Simulation summary

Q: What does RPBE give for P substituting for Al at the Σ5 (310)[001] symmetric tilt grain boundary in L12 Al$_3$Sc (solute coverage 0.95 atoms/nm²) (remark: not checked against measurements)?
A: The segregation energy from the same sort of site in bulk Al3Sc (negative if bound) (most stable site) is -1.01 eV.